Computed values

Within r²SCAN on HSE06 geometries, an O–O defect pair (O_i–O_i) in bixbyite In2O3 (charge +1, spin 1/2, about C1 symmetry, nucleus: In with 6 O at 2.13 to 2.24 Å, 4.89 Å from the atom with the most spin) is found to have a quadrupolar coupling constant CQ of ¹¹⁵In of -78.0 MHz and a Voronoi spin population of the atom of 0.000 electrons.